Computed values

At the HSE06 hybrid DFT level, BiAsO4 in P21/c (remark: without LO-TO splitting) shows a highest phonon wavenumber at q = 0 (without LO–TO splitting) of 867 cm^-1. According to r2SCAN meta-GGA, BaY2F8 in C2/m has a phonon thermal conductivity κph in the direction where it is highest, from the Boltzmann equation with r2SCAN at 300 K of 3.39 W m-1 K-1. According to r²SCAN+rVV10, the Be2ZnSe3(010) surface in Cc has an E_vac − E_VBM of 6.08 eV. According to r2SCAN meta-GGA, SrSi4O9 in P321 has a mass density of 3.62 g/cm³, an energy relative to competing phases of 49 meV/atom and an atomisation energy per atom of 6.35 eV atom⁻¹. According to HSE06, of the electrons alone, at long wavelengths, NbTaO4 in C2/m has a birefringence of 0.353 and a refraction index of 2.524. According to r²SCAN, from the optical spectrum, Ta4GaTe4Se4 in F-43m has a conduction-electron plasma energy of 0.53 eV. According to r2SCAN meta-GGA, Y5TeS5 in C2/m has a mass density of 4.49 g/cm³, an energy relative to competing phases of 115 meV/atom, an atomisation energy per atom of 5.55 eV atom⁻¹ and a density of states at the Fermi energy of 0.35 per eV per atom. According to r²SCAN+rVV10, HgCdTe2 in R3m has a shear modulus G of 13 GPa and a Young's modulus of 36 GPa. According to r2SCAN meta-GGA, MgSc2O in R-3m has a spread of the SC gap Δ(k) over the FS (r2SCAN, incl. any SOC correction) of 91 %, a r2SCAN London penetration depth λL in the clean limit, including any SOC correction of 76 nm, a ξ_clean (r²SCAN, incl. spin-orbit coupling correction, if any) of 499 nm, a product λ⟨ω²⟩ of EPC constant and mean square phonon frequency in r2SCAN, with any SOC correction of 393 meV² and an Allen–Dynes logarithmic average frequency of 24.3 meV. According to GGA-PBEsol, dihafnium silicide (Hf2Si) in I4/mcm has a phonon-limited resistivity along the most conductive direction at 300 K of 13.35 micro-ohm cm, an electrical resistivity anisotropy ratio (max/min) of 2.52, a phonon-limited electrical resistivity at 77 K from the Ziman formula of 3.56 micro-ohm cm, a phonon-limited temperature coefficient of resistivity α (300 K) of 0.366 % per K, a τ_Drude(300 K) of 16.7 fs and a DFT-PBEsol intraband plasma frequency of 3.62 eV. According to r2SCAN meta-GGA, Al2SiTe in I-42d has a calculated Eg of 1.28 eV. According to r²SCAN+rVV10, Sc5SbSe4 in R-3m has a heat of formation of -1.69 eV atom⁻¹. At the r²SCAN+U level, CaCu3Sn4O12 in Im-3 shows a net magnetization of 0.15 μ_B/atom. According to r2SCAN meta-GGA, Nb5B6 in Cmmm has a r2SCAN London penetration depth λL in the clean limit, including any SOC correction of 45 nm, a ξ_clean (r²SCAN, incl. spin-orbit coupling correction, if any) of 6120 nm, a product λ⟨ω²⟩ of EPC constant and mean square phonon frequency in r2SCAN, with any SOC correction of 692 meV² and a r2SCAN logarithmically averaged phonon energy ħω_log, with the spin-orbit coupling correction if any of 36.1 meV. According to Boltzmann equation in r²SCAN, GaCd2CuTe4 in I-42m has a coherence fraction κC/(κP + κC) at 300 K from r2SCAN BTE calculations of 2.24 %, a ratio of maximum to minimum directional lattice thermal conductivity at 300 K from the Boltzmann transport equation with the r2SCAN functional of 1.10, a minimum principal component of κph(300 K) from the BTE at the r²SCAN level of 4.11 W m-1 K-1, a mean relative spectral width of the phonon modes at 300 K from Boltzmann transport theory at the r²SCAN level of 1.74 % and a r2SCAN BTE lattice thermal conductivity at 300 K, averaged over x, y and z of 4.38 W m-1 K-1. According to phonons at Γ and the response to a field (r²SCAN), InMg2AgS4 in Pmn2_1 (temperature: 600, bands: hse06, carriers: electrons, doping: 19) has a static dielectric constant used in AMSET of 7.4 and an effective phonon energy for polar optical scattering of 42 meV. According to r2SCAN meta-GGA, double perovskite TiMnLa2O6 (remark: with a line 86% as strong at 203 cm⁻¹) has a frequency of the most intense IR-active mode of 348 cm^-1. According to MPB, on r²SCAN with the gap of HSE06, Mg2CaAs2 in P-3m1 has a min. wavelength for anomalous dispersion (negative β2) in a waveguide of 797 nm. According to r2SCAN meta-GGA, AlIr4Sc3 in Pmmm has a net magnetization of 0.00 μ_B/atom. At the r2SCAN meta-GGA level, MnLaSi in P4/nmm shows an a* minus b* in the CIE L*a*b* colour space of -2.7. At the r2SCAN meta-GGA level, Al5CdO8 in F-43m shows an absolute reflectance anisotropy between polarizations at 633 nm of 0 points and an a* minus b* in the CIE L*a*b* colour space of 15.9. At the r2SCAN meta-GGA level, Y2Ge in Pnma shows a volume per atom of 26.0 Å³/atom. According to r2SCAN meta-GGA, AcMg in Pm-3m has a volume per atom of 35.2 Å³/atom. According to r2SCAN meta-GGA, ZrHfC2 in R-3m has a volume per atom of 12.8 Å³/atom. According to r²SCAN+rVV10, MgCaF4 in C2/c has a volume per atom of 12.0 Å³/atom. According to r2SCAN meta-GGA, Ni6MgPr12 in Im-3 has an incompressibility of 43 GPa. According to HSE06, of the electrons alone, at long wavelengths, barium magnesium tantalum oxide (Ba3MgTa2O9) in P-3m1 has a birefringence of 0.021 and a refraction index of 2.015. At the r2SCAN meta-GGA level, the InAuSe2(110) surface in I-42d (remark: perhaps lowered by a distortion) shows a surface energy σ of 0.14 J m⁻². According to HSE06 hybrid DFT, BiCdSrH in P4/nmm has a calculated lowest direct bandgap of 1.00 eV. According to GGA-PBEsol, Ba2Sr3Pd in Cmcm has a net magnetization of 0.00 μ_B/atom. According to r2SCAN meta-GGA, Hf8C5 in R-3m has a transport spin polarization (negative if minority spins dominate) of 0.00 %, a smallest principal plasma frequency of 2.33 eV, a plasma frequency maximized over polarization directions of 2.37 eV, a resistivity–mean free path product of 32.3 10⁻¹⁶ Ω m², a ρλ figure of merit along the optimum axis of 32.2 10⁻¹⁶ Ω m² and a resistivity times electron mean free path along the axis where the product is largest of 32.4 10⁻¹⁶ Ω m². At the AMSET without the carriers' screening of phonons (r²SCAN's bands fitted to HSE06's, with spin-orbit coupling) level, GaCuSeS in I2_12_12_1 shows a ratio of POP to total scattering rate for holes in the pristine crystal at T = 600 K of 96 %, an AMSET p-type PF_best/PF_worst at 600 K and the optimal doping for the best axis of 1.1, a doping-optimised p-type AMSET power factor along the most favourable axis at 600 K of 25.9 μW/(cm K²), an electrical conductivity σ computed with AMSET for 10¹⁹ cm⁻³ hole doping at 600 K of 27 S/cm and a μh (p = 10¹⁹ cm⁻³, 600 K, AMSET) of 17 cm²/Vs.